AuCaSr2 [Pnma]
functional: r2SCAN+D3(BJ)
ΔHf: -0.45 eV atom⁻¹

CsSrF3 [Pm-3m]
functional: LDA
computed widest band gap in the vicinity of the Fermi level: 6.022 eV
computed HOMO-LUMO energy gap ΔEHL: 6.022 eV

GdNiAl4Ge2 [R-3m], Sn substituting for Ge, 1 in 8
functional: r2SCAN
energy of substitution: 0.87 eV

HPbOI [Pnma], (010) surface, 8.3 Å film
functional: r2SCAN
surface energy per unit area: 0.25 J/m^2

Cu2O3Sr [Pmmn]
functional: HSE06
remark: doubtful: it includes the strain energy of another functional's geometry
ΔHf: -1.29 eV atom⁻¹

Nb2Co [I4/mcm], (101) surface, 7.7 Å film
functional: HSE06
average DOS within approximately ±0.2 eV of the Fermi level: 0.728 states/eV per atom

FeNb2 [I4/mcm]
functional: HSE06
remark: doubtful: it includes the strain energy of another functional's geometry
ΔHf: 0.41 eV atom⁻¹

Ca2Si3Zn6 [P31m], neutral Ca on the Zn site (Ca_Zn) (7-fold site), 33-atom cell, chemical potentials of the pure elements
functional: PBEsol
energy of formation: 0.84 eV

Heusler Co2FeGe [Fm-3m], substitutional Pd impurity at the Co site (Pd_Co), substitution level 1/16
functional: r2SCAN
unit-cell parameter a: 5.746 Å
mean distance between the dopant and its 8 nearest neighbours: 2.565 Å
atomic volume change ΔΩ/Ω0: 2.231 %

Al2Cs2P2S [C2/m], neutral P on the S site (P_S), 35-atom cell, chemical potentials of the pure elements
functional: HSE06
energy of formation: 2.67 eV

LiLuTe2 (11-20) surface [P-3m1], 8.4 Å thick
functional: r2SCAN
E_vac − E_CBM: 3.48 eV

P4SY5, film with its surfaces parallel to the (100) planes, film thickness ~9 Å, {310}-oriented with respect to the parent cubic axes, In in place of the outermost Y
functional: r2SCAN
average DOS within approximately ±0.2 eV of the Fermi level: 0.213 states/eV per atom

Pb6S2Te3Se [C2]
functional: BEEF-vdW
remark: doubtful: it includes the strain energy of another functional's geometry
ΔHf: -0.48 eV atom⁻¹

rock-salt CrN [Fm-3m], Ti substituting for Cr, 1 in 16
functional: PBEsol+DMFT
remark: not the ground state
largest long-lived d-shell local moment in the paramagnetic state: 2.657 μB
instantaneous d-shell moment (maximum over sites): 2.918 μB

CoMn3Si2V2 [R3m], substitutional Ni impurity at the Co site (Ni_Co), substitution level 1/4
functional: optB88-vdW
average DOS within approximately ±0.4 eV of the Fermi level: 0.595 states/eV per atom

Cr3GaSe8Ti [R3m], neutral Ga interstitial (Ga_i), 26-atom cell, chemical potentials of the pure elements
functional: r2SCAN
energy of formation: 1.14 eV